| Compound | Space group | Case | Functional | Result |
|---|---|---|---|---|
| cubic PdIn2 | Fm-3m | - | r2SCAN+rVV10 | formation energy from the elements -0.47 eV atom⁻¹ |
| Heusler Cu2ZrAl | Fm-3m | (221) surface | DFT-r2SCAN | E_surf 1.92 J m-2 |